Simulation summary

formula  symmetry  case  method  ionization energy [eV]
GaAlN2(010) surface  Cm  4.7 Å thick layer  HSE06@PBE  6.34